Simulation summary

Task: estimate the r²SCAN result for Ti on the Au site in A15 AuV3 (Pm-3n, No. 223) (1 of 8 replaced).
Answer: DOS near E_F (about ±0.4 eV) 1.225 states/eV per atom

Task: estimate the r²SCAN result for a neutral vacancy on the Ru sublattice in CuRu3Y2 (R-3m, No. 166) (simulation box of 24 atoms).
Answer: DOS near E_F (about ±0.4 eV) 0.836 states/eV per atom

Q: What does HSE06 give for a neutral vacancy on the Si sublattice (site 3 of 3) in ZnNi3La2Si4 (P-4m2, No. 115) (simulation box of 30 atoms)?
A: The DOS near E_F (about ±0.4 eV) is 0.368 states/eV per atom.

Q: What does r²SCAN give for VHfTa2C3 (P1, No. 1)?
A: The DOS near E_F (about ±0.4 eV) is 0.394 states/eV per atom and the ΔE_mix vs. C2/m Ta2V2C3 and C2/m Ta2Hf2C3 is 46.08 meV per atom.